Crystal  Space group  Functional  Remark  Result
Mg2FeH6  P-3m1  HSE06  -  theoretical band gap 3.6 eV
BaCu2Sb2  I4/mmm  r2SCAN+rVV10  -  magnetic moment 0.0 μB/atom
Li2Mn2(PO4)3  P21/c  r2SCAN+U  the magnetic order is undecided  magnetic moment 0.0 μB/atom
V4WO13  Pmm2  PBEsol  -  formation energy -2.3 eV/atom
Ba2MgBiSb  Cmc2_1  HSE06  -  formation energy -1.1 eV/atom
MoTc4N3  P-6m2  r2SCAN  -  volume 11 Å³/atom
Ga5O6  P2/m  r2SCAN  -  density 5.82 g/cm³; cohesive energy 4.62 eV/atom; states at Fermi level 0.052 per eV per atom
Sr2ThSe4  Cmmm  HSEsol  -  volume 34 Å³/atom